First-principles data

* CaZnO2 (P-4m2): r²SCANh calculated energy band gap 2.55 eV